DFT results

Calculations on BeZnSe2 (P-4m2) with PBEsol+D3(BJ) (remark: doubtful: it includes the strain energy of another functional's geometry) yield a ΔE_mix vs. F-43m ZnSe and F-43m BeSe of 9.611 meV atom⁻¹.
With PBEsol+D3(BJ), we obtain for cubic Zn3BeSe4 (P-43m, #215) (remark: doubtful: it includes the strain energy of another functional's geometry) a ΔE_mix vs. F-43m ZnSe and F-43m BeSe of 5.292 meV atom⁻¹.